BaSrGa4 (P6/mmm); HSE06; D(E) averaged from about 0.2 eV below to about 0.2 eV above E_F 0.436 states/eV per atom
scandium selenide Sc₂Se₃ (C2/m); LDA (remark: doubtful); m_e* 0.55 mₑ
V₅Os intermetallic (Cmmm); HSE06 (remark: without LO-TO splitting); ω_max(Γ) 329 cm⁻¹
Pb2HfTiO6 (Imm2), at 8 GPa; HISS+SOC; lowest ω_opt(Γ) (< 0 if imaginary) 55.08 cm⁻¹
Ge₅C₃ (Cm), +2% (001) biaxial strain; PBEsol; D(E) averaged from about 0.2 eV below to about 0.2 eV above E_F 0.120 states/eV per atom
WFe₂Ni intermetallic (I4/mmm); PET-OMat-S (machine-learned potential); incompressibility 180 GPa
TiZrS₃Se (Cm), using the HfZrS₃Se cell parameters; HSE06+D3(BJ); calculated E_g 1.0 eV
La₃Te₂S (P3̄m1), pressurized to 2 GPa; r2SCAN; electron-phonon resistivity at 300 K 40 μΩ-cm
Sr₂SCl₂ (R3̄m); PET-OMat-S+D3(BJ) (machine-learned potential); incompressibility 24 GPa
SbAl₃P₄ (P3m1); HSE06; formation energy from the elements -0.4 eV per atom
LaC (I-43m); HSE06; D(E) averaged from about 0.2 eV below to about 0.2 eV above E_F 0.526 states/eV per atom
zirconium titanium carbide ZrTi₂C (C2/m); r2SCAN; V/N 16 Å^3/atom
Sn₂STeSe₂ (Cm); rVV10; m_e* 0.41 mₑ
InAl₄SbAs₄ (Imm2), +0.5% (001) biaxial strain; TM; E(ε) − E(0) 0.349 meV/atom; average in-plane stress (σ_xx + σ_yy)/2 (tensile > 0) 0.460 GPa
LaNiCuGa intermetallic (R3m); MS1; D(E) averaged from about 0.2 eV below to about 0.2 eV above E_F 0.667 states/eV per atom; mean Fermi velocity ⟨v_F⟩ 4.165 10⁵ m/s
PdAu₂In intermetallic (P4/mmm); r2SCAN; incompressibility 144 GPa